Calculated properties

Pt5Fe (Cmmm) was studied in r²SCAN, where its largest atomic magnetic moment equals 3.56 Bohr magnetons, its Js equals 0.68 T, its magnitude of the spin polarisation P at the Fermi energy equals 13 % and its energy change from FM to the most stable non-FM ordering equals 22 meV per magnetic atom.
CaCo4(TeO3)4Cl2 (C2/c) was studied in HSE06+D3 (remark: the magnetic order is undecided), where its largest atomic magnetic moment equals 2.60 Bohr magnetons, its Js equals 0.00 T and its energy change from FM to the most stable non-FM ordering equals -3 meV per magnetic atom.
Within r2SCAN+U, V4O7 (P-1) is found to have a largest atomic magnetic moment of 1.43 Bohr magnetons, a Js of 0.63 T and an energy change from FM to the most stable non-FM ordering of 6.8 meV per magnetic atom.
Within r2SCAN+U, Fe2O9S2 (C2/m) is found to have a largest atomic magnetic moment of 3.98 Bohr magnetons, a Js of 0.00 T and an energy change from FM to the most stable non-FM ordering of -151 meV per magnetic atom.